compound  space group  method  result
hexagonal Cr3OsH2  P-6m2  PBE  calculated density 10.83 g/cm^3; energy relative to competing phases 35 meV per atom; cohesive energy of the solid 4.19 eV/atom; density of states at the Fermi level 0.84 per eV per atom
elpasolite Cs2KCrF6  -  r²SCAN+U  calculated density 4.30 g/cm^3; energy relative to competing phases -46 meV per atom